Calculated properties

single Ta adatom on a free-standing pristine GaSe monolayer (at its deepest site) was studied in r2SCAN+rVV10 (remark: a lower state that displaces an atom of the sheet isn't counted), where its distance of the atom from the monolayer mid-plane equals 0.00 Å, its QB(Ta) equals 0.75 e, its Hirshfeld spin moment of Ta equals 0.57 Bohr magnetons, its total spin magnetic moment equals 1 Bohr magnetons, its shortest Ta-Ga distance equals 2.58 Å and its shortest Ta-Se distance equals 2.98 Å. Within r2SCAN+rVV10, one Li atom on ideal, vacancy-free freestanding monolayer graphene (at the transition state for passing through) is found to have a distance of the atom from the monolayer mid-plane of 0.00 Å, a QB(Li) of 0.78 e, a shortest Li-C distance of 1.53 Å and an E_def(sheet) of 1.84 eV. Within r2SCAN+rVV10, single Al atom on suspended graphene with one C vacancy and N substituted at all 3 rim sites (where it lands) (remark: this method missed its lab check) is found to have a distance of the atom from the monolayer mid-plane of 1.15 Å. Within r2SCAN+rVV10, single Pb adatom on a free-standing pristine GaS monolayer (where it lands) (remark: this method missed its lab check) is found to have a distance of the atom from the monolayer mid-plane of 4.99 Å. single Au atom on freestanding pristine monolayer TiS2 in the 1T phase (at the transition state for passing through) was studied in r2SCAN+rVV10, where its distance of the atom from the monolayer mid-plane equals 0.00 Å, its QB(Au) equals -0.05 e, its Hirshfeld spin moment of Au equals 0.01 Bohr magnetons, its total spin magnetic moment equals 1 Bohr magnetons, its shortest Au-S distance equals 2.34 Å and its shortest Au-Ti distance equals 2.51 Å. one Cu adatom on free-standing graphene with an isolated C vacancy at a biaxial tensile strain of 2% (at the transition state for passing through) was studied in r2SCAN+rVV10, where its distance of the atom from the monolayer mid-plane equals 0.00 Å, its QB(Cu) equals 0.62 e, its Hirshfeld spin moment of Cu equals 0.49 Bohr magnetons, its total spin magnetic moment equals 1 Bohr magnetons, its shortest Cu-C distance equals 1.74 Å and its E_def(sheet) equals 1.03 eV. Within r2SCAN+rVV10, one Ga atom on free-standing graphene with a divacancy whose 4 rim atoms are replaced by N (where it lands) (remark: this method missed its lab check) is found to have a distance of the atom from the monolayer mid-plane of 0.01 Å. Within rev-vdW-DF2, one Cs atom on suspended single-layer 1H-TaS2 containing one Ta vacancy (where it lands) (remark: the same calculation in r2SCAN+rVV10 missed its lab check) is found to have a distance of the atom from the monolayer mid-plane of 4.27 Å. Within r2SCAN+rVV10, one Nb atom on free-standing monolayer h-BN with a six-atom hole (one ring) whose 6 rim atoms each carry one H (at the transition state for passing through) is found to have a distance of the atom from the monolayer mid-plane of 0.09 Å, a QB(Nb) of 0.78 e, a Hirshfeld spin moment of Nb of 2.42 Bohr magnetons, a total spin magnetic moment of 3 Bohr magnetons, a shortest Nb-H distance of 1.82 Å and a shortest Nb-B distance of 2.20 Å. Within r2SCAN+rVV10, one bismuth adatom on free-standing graphene bearing a Stone-Wales defect (at the transition state for passing through) is found to have a distance of the atom from the monolayer mid-plane of 0.03 Å, a QB(Bi) of 1.37 e, a Hirshfeld spin moment of Bi of 0.33 Bohr magnetons, a total spin magnetic moment of 1 Bohr magnetons, a shortest Bi-C distance of 2.09 Å and an E_def(sheet) of 11.39 eV. Zn/1H-MoS2 free-standing monolayer with a four-S vacancy cluster made of two adjacent empty columns (one Zn atom) (at the transition state for passing through) was studied in r2SCAN+rVV10, where its distance of the atom from the monolayer mid-plane equals 0.22 Å, its QB(Zn) equals 0.04 e, its Hirshfeld spin moment of Zn equals 0.00 Bohr magnetons, its total spin magnetic moment equals 0 Bohr magnetons, its shortest Zn-Mo distance equals 2.36 Å and its shortest Zn-S distance equals 2.42 Å. Within r2SCAN+rVV10, a single Pt atom on unsupported pristine monolayer hexagonal BN at 4% equibiaxial tensile strain (at the transition state for passing through) is found to have a distance of the atom from the monolayer mid-plane of 1.39 Å, a QB(Pt) of -0.15 e, a Hirshfeld spin moment of Pt of 0.00 Bohr magnetons, a total spin magnetic moment of 0 Bohr magnetons, a shortest Pt-N distance of 1.99 Å and a shortest Pt-B distance of 2.02 Å.